Computed values

Crystal  System  Functional  Remark  net Ru GPC at 100 °C [atoms/nm²]
thermal ALD of Ru on Ru(0001) from Ru(dmpd)2, then CH3CH2I, then H2  doses: 10 Pa for 2 s then 100 Pa for 10 s then 100 Pa for 10 s, with 5 s purges, dmpd: 2,4-dimethylpentadienyl  a mean-field microkinetic model on optB88-vdW//rev-vdW-DF2 (worse than guessing on published processes)  this model missed its lab check; the model has no sink for the precursor's carbon, so any that stays limits growth; no growth of Ru, with solid C favoured; that may be false, as this functional puts deposition too far uphill  0.011